Computed values

We ran r2SCAN meta-GGA on Mg$_{15}$Fe (P$\bar{6}$m2) and found that its average volume of magnesium atoms by Bader partitioning is 17.1 Å³ and its average volume of iron atoms by Bader partitioning is 62.3 Å³.